Simulation summary

We ran DFT-r2SCAN on Cs2 Hg1 Se2 in C2/m and found that its m_e* is 0.41 m₀. When B2 Br3 I3 in P-6 (1 GPa) is calculated with evGW0@PBEsol, the computed bandgap is 4.62 eV. We ran DFT-r2SCAN on Ce2 H2 S1 Te1 in P-3m1 and found that its N(E) within ~0.2 eV of E_F is 2.853 states/eV per atom, its degree of spin polarisation around E_F is 99.53 % and its maximum atom-resolved spin moment is 0.861 Bohr magnetons. We ran DFT-PBEsol on Ta12Os3Ru in I4/mmm and found that its volume is 16.6 Å³ per atom. We ran DD-r2SCANH on Ge1 Li2 Ra1 Se4 in I-42m (under uniaxial strain of -2.4% in the [100] direction) and found that its computed minimum vertical band gap is 2.944 eV. When double perovskite Sr2AlTaO6 in Fm-3m is calculated with SCAN (remark: doubtful: it includes the strain energy of another functional's geometry), the energy relative to the P4/mmm (form 1) phase is -48.31 meV atom⁻¹. When Hf1 Zn1 Zr4 in P4/mmm (-0.75% (100) biaxial strain) is calculated with PET-OMat-S (machine-learned potential), the volume is 21.5 Å³ per atom. We ran DFT-HSE06 on Ag1 Au3 Ga4 O8 in R-3m (with the lattice vectors of AgAu3In4O8) and found that its computed bandgap is 0.82 eV. We ran DFT-r2SCAN on Ca1 Co1 Ge1 Ni1 Si1 in P4mm and found that its formation energy is -0.55 eV per atom. We ran DFT-PBEsol on Al3 Co1 Cu2 Li1 Sc1 Zr1 in Pm and found that its formation energy is -0.33 eV per atom. We ran RS-DDH on Cu2 Lu1 O2 Sc1 Se2 in P4mm (ε = -4.5% along [110], all other strain components zero) and found that its computed bandgap is 2.17 eV. We ran PET-OMat-S (machine-learned potential) on Ru1 Zn7 in Fm-3m (remark: without LO-TO splitting) and found that its top zone-centre optical mode is 219 cm⁻¹.